Computed values

amorphous 1:1:2 indium-gallium-zinc oxide, Ga atom (bonded to 4 O at 1.80 to 1.89 Å) (the 2nd highest in coupling of 3 such), quenched, defect-free, sample ID 8 by DFT-r2SCAN (remark: such values missed their lab check; a learned potential made the glass) -> ⁷¹Ga quadrupolar coupling constant C_Q -9.0 MHz, quadrupolar asymmetry parameter ηQ 0.79
amorphous 1:4:1 indium-gallium-zinc oxide, Ga atom (bonded to 4 O; 3.05 Å from the defect) at an O vacancy with one H 2.5 Å away (charge +1; as H on metal; the missing O was bonded to 3 Ga; the metals nearest to the vacant site are Ga at 1.8 Å, Ga at 2.2 Å, Ga at 2.3 Å, Zn at 2.8 Å and Ga at 3.1 Å) by DFT-r2SCAN (remark: such values missed their lab check; a learned potential made the glass) -> ⁷¹Ga quadrupolar coupling constant C_Q -14.2 MHz, quadrupolar asymmetry parameter ηQ 0.26
Ga2O3 (amorphous), Ga atom (bonded to 5 O at 1.86 to 1.97 Å), quenched, defect-free, sample ID 7 by DFT-r2SCAN (remark: such values missed their lab check; a learned potential made the glass) -> ⁷¹Ga quadrupolar coupling constant C_Q 15.5 MHz, quadrupolar asymmetry parameter ηQ 0.40
amorphous 2:1:2 indium-gallium-zinc oxide, Ga atom (bonded to 5 O at 1.83 to 2.16 Å), quenched, defect-free, sample ID 7 by HSE06 on r2SCAN geometries (remark: such values missed their lab check; a learned potential made the glass) -> ⁷¹Ga quadrupolar coupling constant C_Q 22.5 MHz
amorphous Ga-Zn oxide (Ga:Zn = 5:1), Ga atom (with a share of the trapped electrons; neighbours O at 1.90, 1.94 and 1.95 Å; H at 2.07 Å; nearest metal Ga at 2.57 Å; 1.61 Å from the defect) at an O vacancy holding one H (charge -1; as H on metal; the missing O was bonded to 3 Ga; nearest metals Ga at 1.6 Å, Ga at 1.7 Å, Ga at 2.2 Å, Ga at 3.2 Å and Ga at 3.3 Å) by HSE06 on r2SCAN geometries (remark: such values missed their lab check; a learned potential made the glass; metals trap two of the electrons) -> ⁷¹Ga quadrupolar coupling constant C_Q -21.9 MHz, quadrupolar asymmetry parameter ηQ 0.80
amorphous 3:2:1 indium-gallium-zinc oxide, Ga atom (bonded to 5 O; to 6 O without the defect; 2.82 Å from the defect) at an O vacancy with one H 2.3 Å away (charge -1; as H on metal; the missing O was bonded to 2 In and 2 Ga; the metals nearest to the vacant site are In at 1.8 Å, Ga at 2.2 Å, In at 2.4 Å, Ga at 2.4 Å and In at 2.8 Å) by LAK on r2SCAN geometries (remark: such values missed their lab check; a learned potential made the glass; metals trap two of the electrons, and in HSE06 such forms are almost never as stable as charge +1) -> ⁷¹Ga quadrupolar coupling constant C_Q 26.6 MHz
amorphous indium gallium oxide with an atomic In:Ga ratio of 1:5, Ga atom (with a share of the trapped electrons; neighbours O at 1.86, 1.88 and 1.92 Å; nearest metal Ga at 2.59 Å; 1.59 Å from the defect) at an O vacancy (charge 0; the missing O was bonded to 3 Ga; nearest metals Ga at 1.4 Å, Ga at 1.6 Å, Ga at 2.8 Å, Ga at 3.2 Å and Ga at 3.4 Å) by HSE06 on r2SCAN geometries (remark: such values missed their lab check; a learned potential made the glass; the sign means little, as η is near 1) -> ⁷¹Ga quadrupolar coupling constant C_Q 11.4 MHz, quadrupolar asymmetry parameter ηQ 0.80
amorphous 3:1:1 indium-gallium-zinc oxide, Ga atom (bonded to 4 O; 3.25 Å from the defect) at an O vacancy with one H 2.2 Å away (charge -1; as H on metal; the missing O was bonded to 2 In and 1 Zn; the metals nearest to the vacant site are In at 1.6 Å, Zn at 1.7 Å, In at 2.4 Å, Ga at 3.3 Å and In at 3.5 Å) by HSE06 on r2SCAN geometries (remark: such values missed their lab check; a learned potential made the glass; it may ionize in a larger cell; metals trap two of the electrons, and in HSE06 such forms are almost never as stable as charge +1; the sign means little, as η is near 1) -> ⁷¹Ga quadrupolar coupling constant C_Q 22.8 MHz
amorphous In-Ga-Zn oxide (In:Ga:Zn = 1:2:1), Ga atom (bonded to 4 O; 3.56 Å from the defect) at interstitial H (charge -1; as H on metal; nearest metals Ga at 1.7 Å, In at 2.1 Å, Zn at 3.5 Å, Ga at 3.6 Å and Ga at 3.8 Å) by DFT-r2SCAN (remark: such values missed their lab check; a learned potential made the glass; usually not the lowest form at this charge; includes a lasting rearrangement of the glass) -> ⁷¹Ga quadrupolar coupling constant C_Q 27.3 MHz, quadrupolar asymmetry parameter ηQ 0.52
amorphous indium gallium oxide with an atomic In:Ga ratio of 1:1, Ga atom (bonded to 4 O; 3.26 Å from the defect) at interstitial H (charge -1; as a hydroxyl; nearest metals Ga at 2.3 Å, Ga at 2.6 Å, In at 2.6 Å, Ga at 2.7 Å and In at 2.7 Å) by LAK on r2SCAN geometries (remark: such values missed their lab check; a learned potential made the glass; metals trap two of the electrons, and in HSE06 such forms are almost never as stable as charge +1; includes a lasting rearrangement of the glass) -> ⁷¹Ga quadrupolar coupling constant C_Q 18.5 MHz
amorphous 1:3:6 indium-gallium-zinc oxide, Ga atom (bonded to 5 O at 1.87 to 2.01 Å), quenched, defect-free, sample ID 7 by HSE06 on r2SCAN geometries (remark: such values missed their lab check; a learned potential made the glass) -> ⁷¹Ga quadrupolar coupling constant C_Q -8.3 MHz
amorphous In-Ga oxide (In:Ga = 1:2), Ga atom (neighbours O at 1.81, 1.83, 1.83 and 1.85 Å; nearest metal Ga at 2.99 Å; 2.44 Å from the defect) at interstitial H (charge +1; as a hydroxyl; nearest metals Ga at 2.4 Å, In at 2.6 Å, In at 2.7 Å, In at 3.0 Å and Ga at 3.1 Å) by DFT-r2SCAN (remark: such values missed their lab check; a learned potential made the glass) -> ⁷¹Ga quadrupolar coupling constant C_Q -14.9 MHz, quadrupolar asymmetry parameter ηQ 0.52
amorphous In-Ga oxide (In:Ga = 2:1), Ga atom (bonded to 5 O at 1.88 to 2.15 Å), defect-free, quenched sample 7 by HSE06 on r2SCAN geometries (remark: such values missed their lab check; a learned potential made the glass) -> ⁷¹Ga quadrupolar coupling constant C_Q 23.2 MHz
amorphous gallium zinc oxide with an atomic Ga:Zn ratio of 1:1, Ga atom (bonded to 4 O; 2.84 Å from the defect) at an O vacancy (charge 0; the missing O was bonded to 1 Ga and 2 Zn; nearest metals Ga at 1.5 Å, Zn at 1.8 Å, Zn at 2.1 Å, Ga at 2.8 Å and Ga at 3.3 Å) by LAK on r2SCAN geometries (remark: such values missed their lab check; a learned potential made the glass) -> ⁷¹Ga quadrupolar coupling constant C_Q 23.1 MHz
amorphous 2:1:3 indium-gallium-zinc oxide, Ga atom (bonded to 4 O at 1.81 to 1.88 Å), quenched, defect-free, sample ID 7 by HSE06 on r2SCAN geometries (remark: such values missed their lab check; a learned potential made the glass) -> ⁷¹Ga quadrupolar coupling constant C_Q -16.3 MHz
amorphous gallium zinc oxide with an atomic Ga:Zn ratio of 2:1, Ga atom (bonded to 5 O; 3.95 Å from the defect) at interstitial H (charge +1; as a hydroxyl; nearest metals Zn at 2.4 Å, Ga at 2.4 Å, Ga at 2.5 Å, Zn at 2.6 Å and Ga at 2.7 Å) by LAK on r2SCAN geometries (remark: such values missed their lab check; a learned potential made the glass) -> ⁷¹Ga quadrupolar coupling constant C_Q 21.8 MHz
amorphous Ga-Zn oxide (Ga:Zn = 1:5), Ga atom (bonded to 4 O; 3.97 Å from the defect) at an O vacancy holding one H (charge +1; as H on metal; the missing O was bonded to 1 Ga and 3 Zn; nearest metals Ga at 1.8 Å, Zn at 2.0 Å, Zn at 2.5 Å, Zn at 2.7 Å and Ga at 3.2 Å) by LAK on r2SCAN geometries (remark: such values missed their lab check; a learned potential made the glass) -> ⁷¹Ga quadrupolar coupling constant C_Q -15.5 MHz
amorphous In-Ga-Zn oxide (In:Ga:Zn = 2:3:1), Ga atom (bonded to 5 O; 3.33 Å from the defect) at interstitial H (charge -1; as H on metal; nearest metals Ga at 1.9 Å, Ga at 2.0 Å, In at 2.0 Å, Zn at 2.6 Å and In at 3.3 Å) by HSE06 on r2SCAN geometries (remark: such values missed their lab check; a learned potential made the glass; usually not the lowest form at this charge) -> ⁷¹Ga quadrupolar coupling constant C_Q 14.3 MHz
a-InGaZnO4 (cooling rate 3 K/ps), Ga atom (bonded to 5 O; 3.49 Å from the defect) at an O vacancy with one H 2.9 Å away (charge -1; as H on metal; the missing O was bonded to 3 In; the metals nearest to the vacant site are In at 1.9 Å, In at 1.9 Å, In at 2.0 Å, Zn at 2.9 Å and Ga at 3.5 Å) by HSE06 on r2SCAN geometries (remark: such values missed their lab check; a learned potential made the glass; metals trap two of the electrons, and in HSE06 such forms are almost never as stable as charge +1; includes a lasting rearrangement of the glass) -> ⁷¹Ga quadrupolar coupling constant C_Q -22.0 MHz
amorphous Ga-Zn oxide (Ga:Zn = 1:2), Ga atom (bonded to 6 O at 1.90 to 2.30 Å), defect-free, quenched sample 5 by DFT-r2SCAN (remark: such values missed their lab check; a learned potential made the glass) -> ⁷¹Ga quadrupolar coupling constant C_Q -16.8 MHz, quadrupolar asymmetry parameter ηQ 0.35